DFT results

crystal	system	method	remark	net Co deposition per ALD cycle at 100 °C [atoms/nm²]	net Si deposition per ALD cycle at 100 °C [atoms/nm²]
thermal ALD of CoSi with CoCp(CO)2 as the cobalt precursor, followed by Si2Cl6 and finally H2, on the Co/Si termination of CoSi(100)	doses: 10 Pa for 2 s then 100 Pa for 10 s then 100 Pa for 10 s, with 5 s purges	a mean-field microkinetic model on RPBE//rev-vdW-DF2 (worse than guessing on published processes)	this model missed its lab check; growth from the precursor alone may be false; the model has no sink for the precursor's carbon, so any that stays limits growth; some by-products' volatility is assumed; no growth of CoSi, with solid C favoured; that may be false, as this functional puts deposition too far uphill; not yet steady	0.0093	0.013